BEEF-vdW run on YZnSbO in P4/nmm, (100) surface, 4.0 Å film (remark: doubtful: it includes the strain energy of another functional's geometry) finished: surface energy γ = 0.61 J m⁻²
vdW-DF3-opt2 run on tetragonal AlSc5Zn4 in #123, (101) slab, 13.0 Å film (remark: doubtful: it includes the strain energy of another functional's geometry) finished: surface energy γ = 1.70 J m⁻²
r2SCAN run on monoclinic AsIn3NSb in #8, (010) slab, 4.1 Å film finished: surface energy γ = 0.39 J m⁻²
r2SCAN run on In2Al3Sb5 in I-4m2, (100) surface, 6.7 Å film finished: surface energy γ = 0.59 J m⁻²
optB88-vdW run on cubic CuGaNiRh in #216, (110) slab, 6.1 Å film (remark: doubtful: it includes the strain energy of another functional's geometry) finished: surface energy γ = 1.93 J m⁻²
PBEsol run on monoclinic HfMg2O4 in #12, (100) slab, 21.1 Å film finished: surface energy γ = 0.76 J m⁻²
r2SCAN run on LaSc2Ga4 in Immm, (100) surface, 4.1 Å film finished: surface energy γ = 1.33 J m⁻²
r2SCAN run on monoclinic Al3Cu7 in #12, (110) slab, 10.7 Å film (remark: doubtful: it includes the strain energy of another functional's geometry) finished: surface energy γ = 1.76 J m⁻²
r2SCAN+SOC run on cubic TcV in #221, (110) slab, 8.5 Å film finished: surface energy γ = 3.24 J m⁻²
HSE06 run on orthorhombic IrLaZn in #62, (010) slab, 8.3 Å film (remark: doubtful: it includes the strain energy of another functional's geometry) finished: surface energy γ = 1.11 J m⁻²
PBEsol run on rhombohedral La2Rh in #166, (11-20) slab, 10.6 Å film finished: surface energy γ = 1.01 J m⁻²
LDA run on orthorhombic MoPt in #51, (110) slab, 4.6 Å film (remark: doubtful: it includes the strain energy of another functional's geometry) finished: surface energy γ = 3.01 J m⁻²
r2SCAN+D3(BJ) run on cubic AgAt (silver astatide) in #216, (110) slab, 11.7 Å film finished: surface energy γ = 0.17 J m⁻²
HSE06 run on Mg3Y3AuCu2 in P-62m, (10-10) surface, 12.8 Å film (remark: doubtful: it includes the strain energy of another functional's geometry) finished: surface energy γ = 1.23 J m⁻²
PBEsol run on hexagonal HfMn6Sn6 in #191, (10-11) slab, 12.2 Å film finished: surface energy γ = 1.42 J m⁻²
r2SCAN+rVV10 run on La4CoTe2 in I4/mmm, (100) surface, 7.3 Å film (remark: doubtful: it includes the strain energy of another functional's geometry) finished: surface energy γ = 0.74 J m⁻²
WC run on rhombohedral Cu2Ni2Ru in #166, (11-20) slab, 5.1 Å film (remark: doubtful: it includes the strain energy of another functional's geometry) finished: surface energy γ = 2.73 J m⁻²
r2SCAN run on monoclinic CdGeO3 (cadmium metagermanate) in #15, (001) slab, 10.5 Å film finished: surface energy γ = 0.95 J m⁻²
PBEsol run on CaNiGa2 in Cmcm, (001) surface, 17.2 Å film finished: surface energy γ = 1.33 J m⁻²
HSE06 run on trigonal AlAs2Ga in #164, (11-20) slab, 7.5 Å film (remark: doubtful: it includes the strain energy of another functional's geometry) finished: surface energy γ = 0.27 J m⁻²
r2SCAN run on tetragonal InMg5Rh4 in #123, (110) slab, 4.4 Å film finished: surface energy γ = 1.43 J m⁻²
r2SCAN run on Hf5CN4 in C2/m, (100) surface, 9.2 Å film finished: surface energy γ = 2.60 J m⁻²
HISS run on Pt4Pd3 in Immm, (010) surface, 9.8 Å film (remark: doubtful: it includes the strain energy of another functional's geometry) finished: surface energy γ = 1.82 J m⁻²
PBEsol run on hexagonal close-packed elemental tin, (11-20) slab, 6.7 Å film finished: surface energy γ = 0.35 J m⁻²; vs lab value: Sn (phase not stated): mean surface energy = 0.685 J/m² (at high temperature, zero creep)
HISS run on monoclinic O4TiV in #11, (010) slab, 3.7 Å film (remark: doubtful: it includes the strain energy of another functional's geometry) finished: surface energy γ = 0.46 J m⁻²
r2SCAN+rVV10 run on tetragonal Al5Ni4Rh in #123, (110) slab, 4.1 Å film (remark: doubtful: it includes the strain energy of another functional's geometry) finished: surface energy γ = 2.10 J m⁻²
PBEsol run on tetragonal CoRh in #123, (101) slab, 10.5 Å film finished: surface energy γ = 2.31 J m⁻²
r2SCAN+rVV10 run on monoclinic Ca3N2 (tricalcium dinitride) in #12, (100) slab, 19.4 Å film finished: surface energy γ = 1.05 J m⁻²
PBEsol run on cementite-type CCr3, (001) slab, 11.2 Å film finished: surface energy γ = 3.29 J m⁻²
r2SCAN run on monoclinic AuGaS2 in #9, (010) slab, 12.6 Å film finished: surface energy γ = 0.35 J m⁻²
PBEsol run on monoclinic Ge4Pt2Rh in #12, (010) slab, 5.0 Å film finished: surface energy γ = 1.38 J m⁻²
HSE06 run on monoclinic Br5SbSr4 in #12, (010) slab, 9.2 Å film finished: surface energy γ = 0.37 J m⁻²